1. Cu₂P₃O₉ in Cmcm, orthorhombic: DFT-r2SCAN net magnetic moment μ 0.07 μ_B/atom
2. Sc₃FeGa₃Sn₂ in P-62m, hexagonal: DFT-r2SCAN net magnetic moment μ 0.00 μ_B/atom
3. K₂LiCrH₆ in P-3m1, trigonal: DFT-r2SCAN net magnetic moment μ 0.00 μ_B/atom
4. ReC₂O₂I₂ in R-3, rhombohedral: r2SCAN+rVV10 net magnetic moment μ 0.00 μ_B/atom
5. InTiSe2 in P-6m2: DFT-r2SCAN net magnetic moment μ 0.23 μ_B/atom
6. Fe₄Ni₁₅Sn in P4/mmm, tetragonal: DFT-r2SCAN net magnetic moment μ 1.11 μ_B/atom
7. Ag₂V₂O₇ in Fdd2, orthorhombic: DFT-r2SCAN net magnetic moment μ 0.00 μ_B/atom
8. Cr₂(PO₄)I in P2₁/c, monoclinic: r2SCAN+U net magnetic moment μ 0.00 μ_B/atom
9. TlPb₂NpCl₈ in Pmmm, orthorhombic: r2SCAN+rVV10 net magnetic moment μ 0.33 μ_B/atom
10. Ni₂Pt₃Ag in P-3m1, trigonal: DFT-r2SCAN net magnetic moment μ 0.44 μ_B/atom
11. Rb₂Ag₂NpS₄ in C2/m, monoclinic: r2SCAN+rVV10 net magnetic moment μ 0.00 μ_B/atom
12. AgZr₂TeO₈ in C2/m, monoclinic: DFT-r2SCAN net magnetic moment μ 0.00 μ_B/atom
13. Na3AmV2O8 in P21/c: DFT-r2SCAN net magnetic moment μ 0.00 μ_B/atom
14. SrGdAuTe₃ in Cmcm, orthorhombic: r2SCAN+rVV10 net magnetic moment μ 0.00 μ_B/atom
15. Ni3Pt2Cu in C2/m: DFT-r2SCAN net magnetic moment μ 0.51 μ_B/atom
16. NiPd3 in Pnnm: DFT-r2SCAN net magnetic moment μ 0.51 μ_B/atom